Computed values

Formula, Symmetry, System, Functional, Remark, Formation energy [eV]
S4TiZr, P-3m1, "neutral interstitial hydrogen, pure-element reservoirs, 24-atom supercell", PET-OMat-S (machine-learned potential), doubtful: it includes the strain energy of another functional's geometry, 0.18
CHfN2Ti2, P3m1, "neutral nitrogen-on-carbon antisite, pure-element reservoirs, 24-atom supercell", DFT (PBE), -, -1.66
C54 Si2Ti, Fddd, "neutral vacant silicon site, in the titanium-rich limit, using a cell of 36 atoms", DFT (PBE), doubtful: it includes the strain energy of another functional's geometry, 1.65
C2HgTi2, P4mm, "neutral carbon self-interstitial, pure-element reservoirs, 40-atom supercell", DFT (PBE), -, 1.89
HfZrO4, P21, "neutral Hf vacancy, 24-atom cell, from the pure elements", DFT (PBEsol), -, 17.01
Ge5Si5Sn2, P3m1, "neutral silicon-on-germanium antisite (site 2 of 5), pure-element reservoirs, 36-atom supercell", DFT (PBE), -, 0.10
IrO2, Cmmm, "neutral vacant iridium site (site 2 of 2), in-plane strain: +1% biaxial, plane: (110), cell size: 24 atoms, μ_O at the O-rich limit", DFT (PBEsol), -, 0.83
Ge2Si, P3m1, "neutral vacant silicon site (site 4 of 4), in the germanium-rich limit, using a cell of 48 atoms", DFT (PBEsol), doubtful, 2.04
AlGaMgO4, R3m, "neutral magnesium-on-aluminum antisite, pure-element reservoirs, 28-atom supercell", DFT (PBEsol), -, 2.55
CdZnSeTe, R3m, "neutral Te-on-Se antisite, 28-atom cell, from the pure elements", PBE+D4, doubtful: it includes the strain energy of another functional's geometry, 0.23
Hg6Se5Te, P3m1, "neutral vacant mercury site (site 5 of 6), pure-element reservoirs, 36-atom supercell", MACE-MPA-0 (machine-learned potential), -, 1.27
Al2GaLi3O6, C2/m, "neutral vacant lithium site (site 1 of 2), pure-element reservoirs, 36-atom supercell", DFT (PBEsol), -, 4.94
SnSi7, Pm, "neutral Si vacancy (site 5 of 14), 32-atom cell, Sn-rich", r2SCAN meta-GGA, doubtful: it includes the strain energy of another functional's geometry, 2.52
CN2Nb2Ta, Immm, "neutral vacant niobium site, pure-element reservoirs, 30-atom supercell", DFT (PBE), "doubtful: the cells may differ in a second way, such as a distortion that only some of them made, so their differences needn't come from the stated change", 0.92
GeMn3, Pm-3m, "neutral vacant germanium site, in the manganese-rich limit, using a cell of 32 atoms", DFT (PBEsol), -, 3.60
CNNbZr, R3m, "neutral vacant carbon site, pure-element reservoirs, 28-atom supercell", SevenNet-0 (machine-learned potential), -, 1.18